First-principles data

## amorphous HfO2 with 6.7 F per nm², Al atom (bonded to 3 Cl, and to F of the surface) of intact adsorbed AlCl3, coverage 0.84 per nm²
r2SCAN+rVV10 results
remark: one small patch, and a learned potential made the glass; the surface is metastable, as it has a lower form
shortest bond length Al-Cl: 2.08 Å
longest bond length Al-Cl: 2.17 Å
bond length Al-F (to the surface): 1.74 Å
height above the adsorbate-free surface's top heavy atom: -0.5 Å

## SiH3 adsorbed on Ru(0001) precovered with 6.9 Cl per nm², 1.02 nm² cell
rev-vdW-DF2 results
shortest bond from adsorbate Si to surface Ru: 2.37 Å
shortest bond from adsorbate H to surface Ru: 1.71 Å
longest Si-H bond length within the adsorbate: 1.76 Å

## 2H-MoSe2 (P63/mmc) with Hf on 4.17% of the Mo sites (6.7×10²⁰ cm⁻³), bulk layered crystal, periodic array of neutral dopants, at the undoped r2SCAN+rVV10 lattice, no spin-orbit coupling
r2SCAN on r2SCAN+rVV10 geometries results
remark: not checked against measurements
Fermi level below the valence band edge (undoped host with as many holes in rigid bands): 0.402 eV
density of states at the Fermi level (undoped host with as many holes in rigid bands): 8.7e+21 per eV per cm³

## non-crystalline In–Ga–Zn oxide with [In]:[Ga]:[Zn] = 4:1:1, O atom (neighbours Ga at 1.85 Å (which has 4 O), In at 2.02 Å (5 O), In at 2.09 Å (5 O)), defect-free, quenched sample 6, rearranged to a lower form, 1 eV broadening, energy scale calibrated to ZnO's measured peak
r2SCAN with half a core hole results
remark: not checked against measurements; a learned potential made the glass
peak cross-section of the O K-edge absorption (1st of 4 peaks): 0.75 Mb
peak cross-section of the O K-edge absorption (2nd of 4 peaks): 1.08 Mb
peak cross-section of the O K-edge absorption (3rd of 4 peaks): 1.07 Mb
peak cross-section of the O K-edge absorption (4th of 4 peaks): 0.37 Mb

## β-Si3N4(0001) with NH2 at 6.0 × 10¹⁴ cm⁻² and NH at 6.0 × 10¹⁴ cm⁻², reaction N-WF3(NH2)2* + NH3 → N-WF2(NH2)3* + HF (co-reactant's ligand exchange; following N-H* + WF6 → N-WF5* + HF and then N-WF5* + NH3 → N-WF4(NH2)* + HF and then N-WF4(NH2)* + NH3 → N-WF3(NH2)2* + HF; the grafted W is bonded to one N of the surface; one surface proton has also moved), 1.50 nm² cell
r2SCAN+rVV10 results
remark: includes a rearrangement of the surface; other bonds change too
zero-point correction to the adsorption energy before reaction: 0.22 eV

## α-cristobalite SiO2(101) with 4.9 single silanols per nm², reaction O-AlH2(NMe3)* + NH3 → O-AlH(NH2)(NMe3)* + H2 (co-reactant's ligand exchange; following O-H* + AlH3(NMe3) → O-AlH2(NMe3)* + H2; the grafted Al is bonded to one O of the surface), 1.63 nm² cell
rev-vdW-DF2//r2SCAN+rVV10 results
remark: not checked against measurements
adsorption energy before reaction (negative if bound): -0.68 eV
reaction energy (from the separated reactants to the separated products): -0.94 eV
reaction energy (from the separated reactants to the adsorbed products, before desorption): -1.01 eV
desorption energy of the gaseous product: 0.08 eV

## gas-phase dissociative electron attachment e⁻ + RhCp(CO)(NCMe) → Rh(CO)(NCMe)⁻ (rearranged) + Cp, NCMe: acetonitrile
B2GP-PLYP-D3(BJ)//ωB97X-D3(BJ) results
remark: not checked against measurements
thermochemical threshold energy at 0 K: 1.24 eV

## an adatom of Al on the S face on free-standing monolayer WSSe (Janus 2H)
r2SCAN+rVV10 results
remark: depends on the cell's size; not checked against measurements
binding energy of the free neutral atom to the sheet (positive if bound): 1.40 eV

## SiHCl2 adsorbate on the Si termination of Mo3Si(110) with an existing PF3 adlayer (3.7 PF3 nm⁻²), 1.35 nm² cell
rev-vdW-DF2 results
remark: this method missed its lab check on clean surfaces
formation energy (against HCl(g), SiH4(g) and H2(g)): -2.41 eV
change in adsorption energy from the clean surface (positive if weaker): 0.44 eV

## Al(N(CH3)2)Br* → Al(N(CH3)2)* + Br* on the Al-terminated D0_23-ZrAl3(110) surface
optB88-vdW//rev-vdW-DF2 results
remark: the same calculation in rev-vdW-DF2 missed its lab check
activation barrier from the adsorbed reactant: 0.53 eV

## amorphous GeSe2, reaction Se-Se + CH3OH → Se-OCH3 + H-Se of one molecule with one Se-Se bond, at one 2.34 Å bond picked as typical, with the attacked Se bonded to 1 Se and 1 Ge, and the leaving Se to 1 Se and 1 Ge at an angle of 98° to the bond
PBE0-D3(BJ) on r2SCAN+rVV10 geometries results
remark: barely checked against measurements; a learned potential made the glass; other bonds change too; probably about 0.2 eV too low, to judge by coupled cluster on molecules; counted from a lower form of the glass
transition-state energy (relative to the free gas and the empty glass): 1.84 eV

## tetragonal germanium dioxide, (Ga(Ge) + Si(Ge)) complex, in its lowest form at each charge
HSE06 results
remark: not checked against measurements
relaxation volume (charge 0): -0.7 Å³

## Σ51 (117)[1-10] symmetric tilt grain boundary in fcc Cu, pulled along its normal at 0 K with the lateral lattice held, 48-site bicrystal 2.5 Å across at its narrowest with boundaries 12 Å apart, 450 eV cutoff, strain counted from the clean bicrystal's length, tension positive
r²SCAN results
remark: not fully relaxed
normal stress (at 18% strain): 11.4 GPa
normal stress (at 21% strain): 11.7 GPa
normal stress (at 24% strain): 11.3 GPa

## GaAs(110) (clean surface), F atom (in FN; bonded to N) of reacted NF3 (split into FN (on As and Ga) and 2 × F (on Ga)), coverage 0.74 per nm²
r2SCAN on r2SCAN+rVV10 geometries results
remark: other products may be lower
Bader charge of F (ground state): -0.32 e

## fluorinated wz-ZnO(10-10), 11.9 F/nm², etch step *ZnF + HF(g) → *ZnF-F + H (on 1 O), where F is shared with Zn and Zn (HF splitting its H-F bond), at a site with one Zn that starts bonded to O at 1.88, O at 1.93, O at 1.99 and F at 2.05 Å, 1.34 nm² cell
HSE06-D3(BJ)//r2SCAN+rVV10 results
remark: not checked against measurements; a higher saddle may lie on the way; the saddle covers only a later part of the step; the surface is metastable, as it has a lower form
activation barrier (from the start of the path): 0.11 eV
transition-state energy (relative to the separated reactants): -0.69 eV
overall barrier (largest rise from any state to a later one): 0.11 eV

## zinc blende indium phosphide, Sr(In), charge -1, no free-carrier scattering, 1e20 defects/cm³
r2SCAN + T-matrix and Boltzmann transport results
remark: this method missed its lab check on dopants that give free carriers; the defect's scattering is probably a little low
mean phonon-defect scattering rate (0.5 THz): 0.30 ns⁻¹
mean phonon-defect scattering rate (1 THz): 18 ns⁻¹
mean phonon-defect scattering rate (1.5 THz): 89 ns⁻¹
mean phonon-defect scattering rate (2 THz): 63 ns⁻¹
mean phonon-defect scattering rate (3 THz): 34 ns⁻¹

## a-GaZnO (Ga:Zn = 1:5), O atom (bonded to 1 Ga and 2 Zn; 3.88 Å from the defect) at interstitial H (charge +1; as a hydroxyl; nearest metals Zn at 2.3 Å, Zn at 2.3 Å, Zn at 2.5 Å, Zn at 2.6 Å and Zn at 2.6 Å)
LAK on r2SCAN geometries results
remark: such values missed their lab check; a learned potential made the glass
quadrupole coupling C_Q of ¹⁷O: 3.40 MHz

## gaseous RhF5, name: rhodium pentafluoride
binary-encounter-Bethe (BEB) theory on G0W0 levels//ωB97X-D3(BJ) results
remark: not checked against measurements
total electron-impact ionization cross section at 15 eV: 0.0979 Å²
total electron-impact ionization cross section at 20 eV: 1.47 Å²
total electron-impact ionization cross section at 30 eV: 4.69 Å²
total electron-impact ionization cross section at 50 eV: 8.19 Å²
total electron-impact ionization cross section at 70 eV: 9.70 Å²
total electron-impact ionization cross section at 100 eV: 10.5 Å²

## an N vacancy with added H near the interface of HfO2 on GaN(0001), 1.5 Å into the GaN from interface 1, the Ga face, (0001), of GaN against HfO2
HSE06 results
remark: one site in one model; its depth differs with its charge
net spin moment (charge state -2): 0.00 μB
length of the H atom's shortest bond, to Ga (charge state -2): 1.849 Å
intrinsic atomic orbital (IAO) charge of the H atom (charge state -2): -0.20 e

## Sn(CH3)(OH)3 + H2O → Sn(OH)4 + CH4 (gas-phase protonolysis)
transition-state theory with Eckart tunneling on r2SCAN-D4//ωB97X-D3(BJ) results
remark: the same calculation in ωB97M-V missed its lab check on rates
log10 of the rate constant in cm³ molecule⁻¹ s⁻¹ (100 °C, high-pressure limit): -28.6
log10 of the rate constant in cm³ molecule⁻¹ s⁻¹ (200 °C, high-pressure limit): -25.7
log10 of the rate constant in cm³ molecule⁻¹ s⁻¹ (300 °C, high-pressure limit): -23.7
log10 of the rate constant in cm³ molecule⁻¹ s⁻¹ (400 °C, high-pressure limit): -22.2

## O vacancy with 2 H atoms added near the interface between Si4O5N2 and Si(001), 0.6 Å into the amorphous Si4O5N2 from interface 1
r²SCAN results
remark: one site in one model; one charge is only metastable; the same calculation in HSE06 missed its lab check
transition level above valence band of Si (+2/+1): -0.56 eV
transition level above valence band of Si (+2/0): -1.41 eV
transition level above valence band of Si (+1/0): -2.25 eV

## silicon on the carbon site near the interface of nitrided SiO2 on 4H-SiC(11-20), 6.8 Å into the 4H-SiC from interface 2, at a site bonded to 4 Si
HISS results
remark: one site in one model; the same calculation in HSE06 missed its lab check
effective correlation energy U (charge +1): 0.46 eV

## amorphous In-Ga oxide (In:Ga = 2:1), O atom (bonded to 2 In and 2 Ga; to 1 In and 2 Ga without the defect; 2.85 Å from the defect) at an O vacancy with one H 2.6 Å away (charge -1; as H on metal; the missing O was bonded to 2 In and 1 Ga; the metals nearest to the vacant site are In at 1.4 Å, In at 1.9 Å, Ga at 2.2 Å, In at 3.4 Å and In at 3.4 Å)
r²SCAN results
remark: not checked against measurements; a learned potential made the glass; metals trap two of the electrons, and in HSE06 such forms are almost never as stable as charge +1; without the cell's charged background, about 0.2 eV higher per unit of positive charge; with the core hole its sign may differ
initial-state O 1s binding-energy shift (relative to its element's mean in the defect-free film): -0.30 eV
initial-state O 1s binding-energy shift (relative to the same atom without the defect): 0.27 eV

## tantalum diboride (TaB2) in No. 191, O diffusing interstitially, in the fastest direction, within the (001) plane
RPBE + harmonic transition-state theory on rescaled r2SCAN geometries and vibrations results
remark: not checked against measurements; the real crystal is probably full of vacancies, unlike this ideal one; a lower path may have been missed; most of the impurity would be trapped at vacancies, so a measured diffusivity would be lower
log10 of the diffusivity in m²/s (100 °C): -18.0
log10 of the diffusivity in m²/s (400 °C): -13.0
log10 of the diffusivity in m²/s (800 °C): -10.7
activation energy of diffusion (Arrhenius slope at 400 °C): 0.83 eV
log10 of the diffusion prefactor D0 in m²/s (400 °C): -6.9

## non-crystalline In–Ga–Zn oxide with [In]:[Ga]:[Zn] = 4:2:3, O atom (bonded to 2 In and 2 Zn; 3.92 Å from the defect) at interstitial H (charge -1; as H on metal; nearest metals Zn at 1.6 Å, In at 2.0 Å, Zn at 2.7 Å, Zn at 2.8 Å and Zn at 3.1 Å)
r²SCAN results
remark: such values missed their lab check; a learned potential made the glass; usually not the lowest form at this charge; includes a lasting rearrangement of the glass
quadrupole coupling C_Q of ¹⁷O: -2.32 MHz
field-gradient asymmetry η: 0.21

## clean W(110), O atom (bonded to C) of intact adsorbed tricarbonyl(1,3-cyclohexadiene)ruthenium, coverage 0.88 per nm²
r2SCAN+rVV10 results
remark: partly dissociated, with a bond stretched by over 18%
bond length O-C: 1.15 Å
height above the adsorbate-free surface's top heavy atom: 4.7 Å

## gas-phase ligand exchange between Sb(N(CH3)2)3 and Si2H6 yielding Sb(N(CH3)2)2(SiH3) and SiH3N(CH3)2
PBE0-D3(BJ)//ωB97X-D3(BJ) results
remark: not checked against measurements
reaction enthalpy at 298 K: -43.5 kJ/mol

## Al(N(CH3)2)2(C5H5)_ads → Al(N(CH3)2)2_ads + C5H5_ads on the Al-terminated NiAl (100) surface
harmonic transition-state theory on r2SCAN+rVV10//rev-vdW-DF2 results
remark: the same calculation in rev-vdW-DF2 missed its lab check on barriers
log10 of the backward rate constant in s⁻¹ (300 °C, per site at unit coverages): 0.6
log10 of the reaction probability per collision from the gas (300 °C): 0.0

## alpha-gallium nitride, (B(Ga) + Ca(Ga)) complex, charge 0, spin 1/2, about Cs symmetry, nucleus: B with 3 N at 1.45 to 1.54 Å, part of the defect, 2.9 Å from the atom with the most spin
HSE06 results
remark: in a test radical the isotropic part was over 25% off the all-electron value
isotropic ¹¹B hyperfine coupling a: -0.10 MHz
axial ¹¹B hyperfine coupling b (A∥ = a + 2b): 0.62 MHz

## PtAl in P213, free-standing 3.9 nm thick (100) film, 32 atomic layers, both faces Al/Pt-terminated and cut 0.92 Å above the next Al/Pt layer, 300 K, current along the more conductive in-plane <100> axis, by projection on atomic spheres
r²SCAN results
share of the ballistic conductance (layer 31 from the top, Al/Pt): 6.9 %
share of the ballistic conductance (layer 32 from the top, Al/Pt): 6.5 %

## hydroxylated α-Al2O3(1-102), with 4.1 terminal OH and 4.1 bridging OH per nm², after adsorbing 3.3 HCl per nm², 1.22 nm² cell
HSE06//r2SCAN+rVV10 results
remark: the starting surface has a lower form
highest occupied level of the slab's upper half (relative to vacuum): -7.77 eV
lowest unoccupied level of the slab's upper half (relative to vacuum): -1.30 eV

## 4H-SiC in P63mc, As on Si's site next to Ti on Si's site, 4H polytype, charge 0, spin 1/2, on the hexagonal site of Si and the quasi-cubic site of Si, about Cs symmetry, nucleus: Si with 4 C at 1.83 to 1.90 Å, 3.11 Å from the atom with the most spin, mean of 2 alike
PBEsol on HSE06 geometries results
remark: rough, as it's sensitive to the k-mesh; the isotropic part lacks core polarization
isotropic ²⁹Si hyperfine coupling a: -34.6 MHz
axial ²⁹Si hyperfine coupling b (A∥ = a + 2b): -1.17 MHz